Simulation summary

4H-SiC in P6_3mc, interstitial chlorine diffusion, path: the lowest for long-range travel within one plane, charge -1 / GGA-PBEsol (remark: not checked against measurements) / migration barrier 1.14 eV
Mo2N in I4_1/amd, interstitial tungsten diffusion / HSE06 on r²SCAN geometries (remark: not checked against measurements; the host's order may not be its lowest; the perfect host can distort, which makes this less sure; a lower, rearranged form of the interstitial may be missing; a lower path may be missing; a hybrid on so coarse a k-mesh is unreliable in a metal) / activation energy for migration in the [010] direction 0.80 eV
bixbyite In2O3 in Ia-3, interstitial argon diffusion, path: the lowest for long-range travel, charge 0 / HSE (remark: not checked against measurements) / migration barrier 2.70 eV / pressure derivative of the migration barrier, dE_m/dP 1.5 Å³ / lowest slope of migration energy vs. tensile biaxial strain in the (001) plane among hop orientations -130 meV/% / highest slope of migration energy vs. tensile biaxial strain in the (001) plane among hop orientations 81 meV/% / lower limit over orientations of the slope of hopping barrier versus tensile strain, uniaxial loading along [110] -66 meV/% / maximum strain derivative of the migration barrier over orientations, uniaxial stress along [110] (tensile strain positive) 120 meV/%
cubic Y2O3 in Ia-3, N migration by the vacancy mechanism, path: the lowest for long-range travel, on O's site, paired with a vacancy of O, charge +1 / r²SCAN (remark: not checked against measurements) / migration barrier 1.47 eV
TiAl3 in I4/mmm, palladium diffusing by the vacancy mechanism, on Al's site, paired with a vacancy of Al / PBEsol on r²SCAN geometries (remark: not checked against measurements; activation energies built on it missed their lab check) / migration barrier within the (001) plane 1.38 eV / upper bound on the migration barrier for three-dimensional diffusion 1.57 eV / E_saddle,max (solute hops) − E_min (solute–vacancy pair) 1.38 eV
monoclinic Ga2O3, interstitial antimony diffusion, path: the lowest for long-range travel along one line, charge +3 / HSE (remark: not checked against measurements) / migration barrier 0.83 eV
CoSi2 in Fm-3m, Pt migration by the interstitial mechanism / r²SCAN (remark: not checked against measurements) / migration energy for three-dimensional diffusion 3.17 eV / formation energy of the highest transition state for Pt migration, referenced to bulk Pt 2.59 eV
zinc-blende SiGe in F-43m, interstitial gold diffusion, an ordered alloy, path: the lowest for long-range travel, charge +1 / GGA-PBEsol (remark: not checked against measurements) / migration barrier 0.29 eV
hcp Ru in P63/mmc, B migration by the interstitial mechanism, path: the lowest for long-range travel along one line / GGA-PBEsol / migration barrier 1.84 eV
TiN in Fm-3m, aluminum diffusing by the vacancy mechanism, on N's site, paired with a vacancy of N / RPBE on r²SCAN geometries (remark: not checked against measurements; activation energies built on it missed their lab check) / migration energy for three-dimensional diffusion 1.91 eV / E_saddle,max (solute hops) − E_min (solute–vacancy pair) 1.18 eV
Al3Hf in I4/mmm, Hf on Al's site paired with one Al vacancy, D022 structure / r²SCAN (remark: this method missed its lab check on diffusion in compounds; its lowest form is Hf vacancy plus 2 × Hf on Al's site) / migration barrier in the basal plane 1.86 eV / activation energy for diffusion in the basal plane (formation + migration), stoichiometric crystal at 300 °C 4.31 eV / E_sp − E_unrec (⊥ c), saddle point minus unreconstructed defect 1.37 eV / c-axis migration barrier 2.13 eV / activation energy for diffusion along c (formation + migration), stoichiometric crystal at 300 °C 4.58 eV / activation energy for c-axis migration, measured from the lowest-lying metastable configuration on the path 1.64 eV
ZrN in Fm-3m, ruthenium diffusing by the vacancy mechanism, on Zr's site, paired with a vacancy of Zr / HSE06 on r²SCAN geometries (remark: not checked against measurements; a lower path may be missing; a hybrid on so coarse a k-mesh is unreliable in a metal; activation energies built on it missed their lab check) / migration energy for three-dimensional diffusion 3.01 eV / E_saddle,max (solute hops) − E_min (solute–vacancy pair) 3.01 eV
Al vacancy on the Al/Hf-terminated (001) surface of CrB-type HfAl, ideal cut / RPBE (remark: the same calculation in r2SCAN missed its lab check on pure metals' adatoms; this ideal face wouldn't be stable in equilibrium) / hopping barrier along [100] 0.71 eV / effective diffusion barrier along [100], formation energy plus migration barrier, stoichiometric crystal at 300 °C 1.49 eV
MoN in Pnma, interstitial silver diffusion, axes b < c < a / PBEsol on r²SCAN geometries (remark: not checked against measurements; the perfect host can distort, which makes this less sure) / activation energy for migration in the [010] direction 3.05 eV / migration barrier within the (001) plane 3.75 eV / migration energy for three-dimensional diffusion 3.66 eV / formation energy of the highest transition state for Ag migration, referenced to bulk Ag 12.46 eV / energy of the true interstitial relative to the lowest-energy configuration, in which it occupies a host site 2.05 eV / direct interstitial hopping barrier (no intermediate substitutional configuration) 1.70 eV
wurtzite ZnO in P63mc, In migration by the interstitial mechanism, path: the lowest for long-range travel within one plane, charge +3 / r²SCAN (remark: depends on the cell's size; not checked against measurements) / migration barrier 1.38 eV / pressure derivative of the migration barrier, dE_m/dP -0.2 Å³ / dE_m/dε for in-plane biaxial strain, (001) plane (ε > 0 in tension) 43 meV/% / lower limit over orientations of the slope of hopping barrier versus tensile strain, uniaxial loading along [100] -9 meV/% / maximum strain derivative of the migration barrier over orientations, uniaxial stress along [100] (tensile strain positive) 30 meV/%
Ni in Fm-3m, Pt migration by the vacancy mechanism, path: the lowest for long-range travel, on Ni's site, paired with a vacancy of Ni / GGA-PBEsol / migration barrier 1.44 eV
Al surface vacancy on Al/Sc-terminated L1_2-Al3Sc(211), ideal cut, lowest-energy termination / r²SCAN (remark: this method missed its lab check on pure metals' adatoms; a lower path may exist; uses lower magnetic states in which it wasn't relaxed) / migration barrier across [01-1] 2.41 eV / total activation energy of diffusion (E_form + E_mig), direction perpendicular to [01-1], stoichiometric crystal at 300 °C 3.13 eV
diffusion of the O vacancy along the (101) twin boundary in monoclinic ZrO2, charge +2 / GGA-PBEsol (remark: not checked against measurements; no finite-size charge correction) / migration barrier E_m, [010] direction 1.27 eV / migration barrier E_m, [-101] direction 0.69 eV / excess migration barrier over bulk for the easiest direction 0.01 eV
Mo in Im-3m, aluminum diffusing by the vacancy mechanism, on Mo's site, paired with a vacancy of Mo / optB86b-vdW on r²SCAN geometries (remark: not checked against measurements) / migration energy for three-dimensional diffusion 1.30 eV / E_saddle,max (solute hops) − E_min (solute–vacancy pair) 0.63 eV / solute–vacancy binding enthalpy at 0 K (positive when the pair is bound) 0.04 eV
TaC in Fm-3m, Si migration by the interstitial mechanism / r²SCAN (remark: not checked against measurements) / migration energy for three-dimensional diffusion 3.04 eV / formation energy of the highest transition state for Si migration, referenced to bulk Si 10.47 eV
Rh, vacancy-mediated vanadium diffusion on the rhodium sublattice, path: the lowest for long-range travel / GGA-PBEsol / migration barrier 1.74 eV
ZrC in Fm-3m, ruthenium diffusing by the vacancy mechanism, on C's site, paired with a vacancy of C / HSE06 on r²SCAN geometries (remark: not checked against measurements; a hybrid on so coarse a k-mesh is unreliable in a metal; activation energies built on it missed their lab check) / migration energy for three-dimensional diffusion 2.24 eV
V2N in P-31m, ruthenium diffusing by the vacancy mechanism, on V's site, paired with a vacancy of V / optB86b-vdW on r²SCAN geometries (remark: not checked against measurements; a lower path may be missing; activation energies built on it missed their lab check) / migration barrier within the (001) plane 2.63 eV / upper bound on the migration barrier for three-dimensional diffusion 3.37 eV / E_saddle,max (solute hops) − E_min (solute–vacancy pair) 2.59 eV
Al4Ca in I4/mmm, calcium-site vacancy (V_Ca) / RPBE (remark: the same calculation in r2SCAN missed its lab check on diffusion in compounds; a lower path may exist) / migration barrier in the basal plane 2.59 eV / activation energy for diffusion in the basal plane (formation + migration), stoichiometric crystal at 300 °C 3.04 eV